DFT results

When tetragonal Mg4SbBr5 in #141 is calculated with HSE06 hybrid DFT, the calculated bandgap energy is 2.4 eV.
When Na6Cu3Ti2GeO12 in C2/m is calculated with derived from displacements and Berry phases for the dielectric response (r²SCAN), the ω_min of the polar optical modes is 133 1/cm.
When tetragonal Be2Si2C3 in #137 is calculated with r2SCAN meta-GGA, the calculated bandgap energy is 1.1 eV.
We ran r2SCAN meta-GGA on rhombohedral scandium rhodium selenide ScRhSe3 in #161 and found that its ρ is 5.93 g/cm³, its decomposition energy ΔEd (compound minus competing phases) is 142 meV/atom and its cohesion energy is 4.51 eV atom⁻¹.
When Ti3Nb3W2O16 in C2 is calculated with optB86b-vdW, the calculated bandgap energy is 0.0 eV.
When BaYZrN3 in C2/c is calculated with G₀W₀@r²SCAN, before the exciton, the one-shot GW bandgap before subtracting the exciton binding energy is 2.47 eV.
We ran r2SCAN meta-GGA on the (103) tetragonal Sc-Mn-Co-Al compound ScMnCo4Al2 surface in #141 and found that its surface formation energy is 2.2 J/m2.
When Na2LaAg(BO3)2 in P21/c is calculated with HSE06 hybrid DFT, the calculated bandgap energy is 4.0 eV.
We ran r²SCAN+U+rVV10 on monoclinic titanium vanadium oxide TiV2O7 in #9 and found that its ρ is 2.91 g/cm³ and its decomposition energy ΔEd (compound minus competing phases) is 12 meV/atom.
When Li4Bi3 in Pmmm is calculated with r2SCAN meta-GGA, the reflectance difference between polarizations at 633 nm is 63 points.
We ran r2SCAN meta-GGA on Rb2Al4SnTe8 in C2 and found that its elastic shear modulus is 12 GPa and its Young modulus is 29 GPa.
We ran isotropic Eliashberg theory in r²SCAN on ScZr2N3 in Immm and found that its isotropic Migdal–Eliashberg critical temperature is 3.0 K.
When orthorhombic Fe-Ir compound Fe2Ir in #63 is calculated with r2SCAN meta-GGA, the net magnetization is 2.3 μB/atom.
When tetragonal KMg2SbP in #129 is calculated with rev-vdW-DF2, the calculated bandgap energy is 0.0 eV.
When Sr5Bi2O2 in P4/mmm is calculated with HSE06 hybrid DFT, the calculated direct band gap is 1.19 eV.
We ran r²SCAN+U on Cu2Nb4O11 in C2/c and found that its formation energy per atom is -2.5 eV atom⁻¹.